First-principles data

With optB88-vdW//rev-vdW-DF2, we obtain for the reaction Rh(CH2CHCHCH2)(Cp)* → Rh(cyclo[CCHCHCHCH])(CH2CHCHCH2)* + H* on Rh(211) precovered with 7.9 NH per nm² (1.78 nm² cell) (remark: the same calculation in rev-vdW-DF2 missed its lab check on clean surfaces' barriers; it binds differently on the clean surface) a ΔΔE_TS (covered − clean, each vs. gas phase) of 2.93 eV. Calculations on the elementary step N<sub>2</sub>H<sub>4</sub>* → NH<sub>2</sub>NH* + H* on EtCp-covered Ru(10-15) (1.8 EtCp nm⁻²) (1.69 nm² cell) with RPBE//rev-vdW-DF2 (remark: the clean surface's cell may differ in width) yield a ΔΔE_TS (covered − clean, each vs. gas phase) of 0.73 eV. With r²SCAN+rVV10//rev-vdW-DF2, we obtain for the reaction Ru(CO)4* → Ru(CO)3* + CO* on Ru/Si-terminated CsCl-type RuSi(110) precovered with 3.1 N(CH3)2 per nm² (0.97 nm² cell) (remark: the same calculation in rev-vdW-DF2 missed its lab check on clean surfaces' barriers; the surface itself rearranges; the clean surface's value is doubtful) a ΔΔE_TS (covered − clean, each vs. gas phase) of 0.42 eV. With RPBE//rev-vdW-DF2, we obtain for AlH(CH<sub>3</sub>)<sub>2</sub>* → AlH(CH<sub>3</sub>)* + CH<sub>3</sub>* over NiAl(110) terminated by Al and Ni, cyclopentadienyl precoverage 3.7 nm⁻² (1.64 nm² cell) (remark: the barrier may be far too high, as the path may not begin at the reactant's lowest pose; the clean surface's cell may differ in width) a ΔΔE_TS (covered − clean, each vs. gas phase) of 1.30 eV.